DFT results

Calculations on VMnB (Fmmm, No. 69) with PBEsol yield a density of states within about 0.4 eV of the Fermi level of 0.894 states/eV per atom, a spin polarisation near the Fermi level of 2.43 % and a largest spin moment on one atom of 0.379 μB.
Calculations on the BSbO₄ (100) surface (I4̄, No. 82) (12.0 Å thick) with PBEsol yield an electron affinity of 4.3 eV.